First-principles data

When C12H13Br2N3Pd (space group P-1, #2) is calculated with r2SCAN+rVV10, the formation energy from the elements is -0.1 eV atom⁻¹.
We ran r²SCAN on Ca2PdZn (space group P4/mmm, #123) and found that its spectral width of the indefinite-permittivity range is 0.00 eV and its mean imaginary part of the interband dielectric function from 800 to 2500 nm is 13.
We ran r2SCAN+rVV10 on C16H10Br2F4N2 (space group P-1, #2) and found that its electron effective mass m* is 8.50 mₑ.
When Sr3Sn2As4 (space group C2/c, #15) is calculated with r2SCAN+rVV10, the modulus of rigidity is 25.8 GPa, the Young's modulus is 64.5 GPa, the Poisson's coefficient ν is 0.25, the density is 4.93 g/cm³, the bulk modulus B is 42.6 GPa and the A^U is 0.49.
We ran r2SCAN+rVV10 on TlIBr2 (space group R-3m) and found that its mean Bader basin volume V_Bader of Tl is 33.1 Å³, its mean Bader basin volume V_Bader of I is 51.0 Å³ and its mean Bader basin volume V_Bader of Br is 39.7 Å³.
We ran r²SCAN on Sc2SnSe (space group Pmmn) and found that its electric field gradient (EFG) Vzz at tin nuclei is 10.8 ×10²¹ V/m², its EFG asymmetry parameter η at the Sn site is 0.59, its electric field gradient (EFG) Vzz at selenium nuclei is 2.45 ×10²¹ V/m² and its EFG asymmetry parameter η at the Se site is 0.31.
When UAm3O7 (space group Cmcm, #63) is calculated with r2SCAN+U, the formation energy from the elements is -3.5 eV atom⁻¹.
When Cu2CdGeTe4 (space group I-42m) is calculated with r2SCAN+rVV10, the elastic modulus c11 is 74.1 GPa, the elastic modulus c12 is 45.3 GPa, the elastic modulus c13 is 45.0 GPa, the elastic modulus c33 is 70.9 GPa, the elastic modulus c44 is 30.8 GPa and the elastic modulus c66 is 31.9 GPa.